DFT results

Crystal, Case, Functional, Remark, "Core-level Pd 3d5/2 binding energy (from the Fermi level, calibrated to one measured line) [eV]", Core-level Pd 3d5/2 binding-energy shift (relative to the substrate's own line) [eV], Initial-state part of the Pd 3d5/2 shift (relative to the substrate's own line) [eV], Final-state (screening) part of the Pd 3d5/2 shift (relative to the substrate's own line) [eV]
uncovered (111) face of palladium, "surface Pd atom (bonded to 9 Pd, and to C and Mo of the adsorbate; level with the adsorbate-free surface's top heavy atom; one of 2 alike) beside reacted Mo(CO)6 (split into C5MoO5 (on Pd) and CO (on Pd)), coverage = 0.95/nm2", r2SCAN ΔSCF on r2SCAN+rVV10 geometries, "its lab check passed, but had no case like this; other products may be lower", 335.63, 0.54, 0.34, 0.20